Task: estimate the r2SCAN+U result for CaCrNiO9P2 (Pnma, no. 62).
Answer: average Ca Bader charge 1.68 e, average Ni Bader charge 1.42 e, average Cr Bader charge 2.11 e, average P Bader charge 3.89 e and average O Bader charge -1.44 e